First-principles data

compound; space group; functional; states at the Fermi level per eV per atom of its element (Ca 3d); states at the Fermi level per eV per atom of its element (La 5d); states at the Fermi level per eV per atom of its element (La 4f); states at the Fermi level per eV per atom of its element (Pt 5d); states at the Fermi level per eV per atom of its element (Ga 4s); states at the Fermi level per eV per atom of its element (Ga 4p)
CaLa2Pt4Ga3; P-4m2; DFT (r2SCAN); 0.42; 0.83; 0.099; 0.42; 0.059; 0.57